DFT results

According to HSE06 (relaxed in HSE06), interstitial Cl in amorphous In-Ga-Zn oxide (In:Ga:Zn = 3:2:1) (at a site where it rests at charge -1 as a chloride ion, with Cl bonded to Ga at 2.33 Å, In at 2.79 Å, Fermi level at the conduction band minimum, against ½Cl2) (remark: a learned potential made the glass; not checked against measurements; one site in one model) has a formation energy at charge -1 of -1.14 eV.
At the HSE06 ΔSCF on r²SCAN+rVV10 geometries level, a Ga atom (in C4H10Ga; bonded to 2 C, and to 2 N of the surface) of the adsorbed product of the step N-H* + GaEt3 → N-GaEt2* + C2H6 on (0001) face of beta-Si3N4 bearing 6.0 NH2 and 6.0 NH species per square nanometre (coverage 0.67 per nm²) (remark: not checked against measurements; the product may have lower forms) shows a core-level Ga 2p3/2 binding-energy shift (relative to Ga bonded to 3 C in gaseous GaEt3) of -2.43 eV.
At the optB88-vdW//rev-vdW-DF2 level, the reaction Ru(Me-amd)2(CO)2* + O* → Ru(Me-amd)2(CO)* + CO2* on Ru(10-11) (Me-amd: N,N'-dimethylacetamidinate) (remark: this method puts whole depositions too far uphill) shows a surface reaction energy ΔE, each adsorbate in its own cell of 0.40 eV.
At the LDA level, antipolar orthorhombic (Pbca) HfO2 with Ba on 3.12% of the cation sites and compensating vacancies on 1.56% of the O sites (clamped to the polar phase's (001) plane at +3% biaxial strain, in its own lowest orientation, one quasi-random Hf31BaO63 cell) (remark: not checked against measurements) shows a smallest pseudocubic lattice constant of 4.842 angstrom, a middle pseudocubic lattice parameter of 5.128 angstrom and a longest edge of the pseudocubic cell of 5.358 angstrom.
At the CCSD(T)//PBE0-D3(BJ) level, the gas-phase reaction MoCpMe(CO)3 + SiH4 → MoCpH(CO)3 + SiH3Me (remark: not checked against measurements) shows a reaction enthalpy change, ΔH_rxn (298 K) of -71.3 kJ/mol.
At the ωB97M-V//ωB97X-D3(BJ) level, the gas-phase dissociative electron attachment e⁻ + VO(OMe)3 → VO(OMe)2⁻ + OCH3 (remark: not checked against measurements) shows a reaction threshold energy from thermochemistry at 0 K of 2.13 eV.
At the r²SCAN with semicore states level, an In atom (bonded to 6 O at 2.12 to 2.30 Å) in a-InGaO (In:Ga = 3:1) (defect-free, quenched sample 1) (remark: such values missed their lab check, which had only other elements; a learned potential made the glass) shows a ¹¹⁵In C_Q of -121 MHz.
According to RPBE on r²SCAN geometries, Al(i) in tetragonal Ta4N5 (space group I4/m) (remark: not checked against measurements) has an impurity formation energy of Al with μ_Al = E_bulk(Al) of 0.80 eV.